First-principles data

DFT-r2SCAN predicts that AlTiMg₂B₈ [P6/mmm] has a density of 3.23 g/cm³, an energy above competing phases of 11 meV/atom, a cohesive energy of 5.51 eV/atom and a states at Fermi level of 0.17 per eV per atom.

r²SCAN+rVV10 predicts that CsGaSnS4 [P2/c] has a volume of 30.1 Å³ per atom.

r²SCAN+rVV10 predicts that Hg₃Mg₃Rb₄Te₈ [C2] has a shear modulus of 9 GPa and a Young's modulus of 23 GPa.

Boltzmann equation in the hybrid HSE06 gives CuTlO [I4̄m2] (temperature: 300) a mean width of the phonons, as a share of their frequency, in HSE06 at 300 K of 20.6 %.

vdW-DF3-opt2 gives Re₂PdO₈ [C2] a volume of 15.6 Å³ per atom.

DFT-r2SCAN gives the (101̄2) surface plane of Zn₈MgCa₅O₂N₈ [P6₃mc] (remark: may be polar) a surface energy of 1.63 J/m².

r²SCAN's bands fitted to HSE06's (with spin-orbit coupling) predicts that lead telluride [P6₃/mmc] (temperature: 300, bands: hse06, carriers: holes, doping: 19) has a band gap of the bands used, in HSE06 with spin-orbit coupling of 0.06 eV.

anisotropic Eliashberg theory in r²SCAN predicts that TiZrN₂ [I4₁/amd] (spin-orbit: if heavy) has a superconducting temperature by anisotropic Eliashberg theory in r2SCAN, with any correction for spin-orbit coupling of 16.7 K.

DFT-r2SCAN gives LiAl5S8 [P-4] a volume of 20.8 Å³ per atom.

DFT-r2SCAN gives Be₂MnB₂ [C2/m] a largest atomic moment of 2.08 μB, a magnetisation of 0.00 T, a size of the spin polarisation at Fermi level of 0.00 % and a lead of parallel spins over the best other order of -38 meV per magnetic atom.

DFT-r2SCAN gives Nb₃Zr₃O [Fd3̄m] a density of 7.56 g/cm³, an energy above competing phases of 36 meV/atom, a cohesive energy of 6.44 eV/atom and a states at Fermi level of 0.97 per eV per atom.

DFT-r2SCAN predicts that Ga₃Rh [Cmcm] has a density of 8.33 g/cm³, an energy above competing phases of -1 meV/atom, a cohesive energy of 3.94 eV/atom and a states at Fermi level of 0.30 per eV per atom.